Calculations on orthorhombic Sc2MoN3 (C222, no. 21) with HSE06 yield a theoretical E_gap of 1.12 eV. Calculations on hexagonal Cu2NbO3 (P6/mmm, no. 191) with r2SCAN yield a theoretical E_gap of 0.00 eV. Calculations on In12P10S3 (R3) with HSE06 yield a theoretical E_gap of 1.55 eV. Calculations on monoclinic Tl6Se2S (C2/m, no. 12) with HSE06+D3 yield a theoretical E_gap of 0.61 eV. With HSE06, we obtain for monoclinic Li2Mg4BiSbTe2 (Cm, no. 8) a theoretical E_gap of 1.91 eV. Calculations on monoclinic MgSi2Se5 (C2/c, no. 15) with r2SCAN+rVV10 yield a theoretical E_gap of 2.45 eV. Calculations on hexagonal Hf3ZnC2 (P63/mmc, no. 194) with r2SCAN yield a theoretical E_gap of 0.00 eV. Calculations on ScHS (P-6m2) with r2SCAN+rVV10 yield a theoretical E_gap of 1.21 eV. Calculations on monoclinic BaMnO2 (C2/c, no. 15) with HSE06 yield a theoretical E_gap of 1.53 eV. Calculations on orthorhombic VS (Pmmn, no. 59) with HSE06 yield a theoretical E_gap of 2.19 eV. Calculations on monoclinic Rb3AsTeSeS2 (P21/c, no. 14) with HSE06 yield a theoretical E_gap of 2.52 eV. With HSE06+D3, we obtain for Cr2Sn2S5 (Pnma) a theoretical E_gap of 1.10 eV. Calculations on tetragonal HfAuGeAs (P4/nmm, no. 129) with r2SCAN yield a theoretical E_gap of 0.00 eV. Calculations on monoclinic ScAlSiO5 (P21/c, no. 14) with r2SCAN yield a theoretical E_gap of 4.43 eV. Calculations on ZnGa2HfS6 (P1) with r2SCAN+rVV10 yield a theoretical E_gap of 1.28 eV. Calculations on monoclinic YAl3O6 (C2/c, no. 15) (spin-restricted) with r2SCAN yield a theoretical E_gap of 5.25 eV.